DFT results

| compound | case | method | remark | result |
|---|---|---|---|---|
| Si(100)-(2×1), with one OH and one H on each dimer, and every OH on the same side of the row | reaction O-H* + ZrCl4 → O-ZrCl3* + HCl (first ligand exchange), 1.18 nm² cell | r²SCAN+rVV10 | - | ZPE correction to the activation energy relative to the adsorbed state -0.11 eV; zero-point energy of the transition state relative to that of the isolated reactants -0.08 eV; change in zero-point energy upon adsorption, before any reaction 0.04 eV; ΔZPVE from isolated reactants to isolated products -0.11 eV |
| amorphous SiO₂ with a surface OH concentration of 4.1 per nm² | reaction O-H* + Si2H6 → O-SiH3* + SiH4 (first ligand exchange), lateral cell area of 1.45 nm² | r²SCAN+rVV10 | one patch of a glass that a learned potential made | ZPE correction to the activation barrier, relative to the adsorbed state -0.06 eV; ΔZPE of the transition state relative to the separated reactants -0.03 eV; ZPE(adsorbed state before reaction) − ZPE(separated reactants) 0.03 eV; difference in zero-point energy between the separated products and the separated reactants (products minus reactants) -0.04 eV |